* VTaN₂ [P3], neutral missing vanadium atom (Va_V) (site 2 of 3), 36-site supercell, all Δμ = 0 relative to the elemental phases: DFT (PBEsol) defect formation energy 5.32 eV
* hexagonal perovskite NiRbCl₃, neutral missing nickel atom (V_Ni), 30-site supercell, all Δμ = 0 relative to the elemental phases: r2SCAN meta-GGA defect formation energy 3.85 eV
* Na2FeCoF6 [C2/m], neutral F vacancy (next to 2 Co), 30-atom cell, from the pure elements: DFT-LDA defect formation energy 4.42 eV
* ZnCdMgTe₃ [P3m1], neutral zinc-on-magnesium antisite (Zn_Mg), 24-site supercell, all Δμ = 0 relative to the elemental phases: MACE-MPA-0 (machine-learned potential) defect formation energy 0.85 eV
* TaSn4S10 [P-3m1], neutral S vacancy (site 3 of 5), 45-atom cell, from the pure elements: rVV10 defect formation energy 2.07 eV
* Zr₄Hf₂CN₅ [P3m1], neutral missing zirconium atom (V_Zr) (site 4 of 4), 36-site supercell, all Δμ = 0 relative to the elemental phases: DFT (PBE) (remark: doubtful: it includes the strain energy of another functional's geometry) defect formation energy 3.03 eV
* Mg3Zn5S8 [Pm], neutral S vacancy (site 6 of 8), 32-atom cell, from the pure elements: PET-OMat-S (machine-learned potential) defect formation energy 3.77 eV
* HfCaO₂F₂ [R3m], neutral missing fluorine atom (V_F) (7-fold site), 24-site supercell, all Δμ = 0 relative to the elemental phases: SevenNet-0 (machine-learned potential) defect formation energy 5.98 eV
* GaInPAs [P3m1], neutral gallium-on-arsenic antisite (Ga_As), 36-site supercell, all Δμ = 0 relative to the elemental phases: DFT (PBE) defect formation energy 1.81 eV
* MnP-type PdSi [Pnma], neutral Si vacancy, 32-atom cell, Si-rich: PET-OMat-S (machine-learned potential) defect formation energy 0.73 eV
* Ni₃CoSi₈ [Pm-3m], neutral silicon-on-nickel antisite (Si_Ni), 24-site supercell, all Δμ = 0 relative to the elemental phases: DFT-LDA defect formation energy 3.44 eV
* Ga₂TeSe [P-6m2], neutral missing selenium atom (V_Se), 32-site supercell, all Δμ = 0 relative to the elemental phases: MACE-MPA-0+D3(BJ) (machine-learned potential) defect formation energy 3.00 eV
* TiHfCN [R3m], neutral N vacancy, 28-atom cell, from the pure elements: DFT (PBE) defect formation energy 2.65 eV
* WMoS3Te [P3m1], neutral Te-on-Mo antisite, 24-atom cell, from the pure elements: r2SCAN+rVV10 (remark: doubtful: it includes the strain energy of another functional's geometry) defect formation energy 5.11 eV
* beta-GaN, neutral hydrogen at an interstitial site (Hᵢ), 32-atom supercell, N-rich conditions: r2SCAN+D4 (remark: doubtful: it includes the strain energy of another functional's geometry) defect formation energy 3.13 eV
* In₂SeS [P-3m1], neutral missing sulfur atom (V_S), 32-site supercell, all Δμ = 0 relative to the elemental phases: PBEsol+D3(BJ) (remark: doubtful: it includes the strain energy of another functional's geometry) defect formation energy 2.77 eV